LiGeP (P6$_{3}$mc) by PET-MAD-S 1.6 (machine-learned potential) => frequency of the lowest Γ-point optical mode (negative values denote imaginary frequencies) 55.96 cm^-1
CsRbLaRuO$_{6}$ (F$\bar{4}$3m) by MACE-MPA-0 (machine-learned potential) => frequency of the lowest Γ-point optical mode (negative values denote imaginary frequencies) 81.86 cm^-1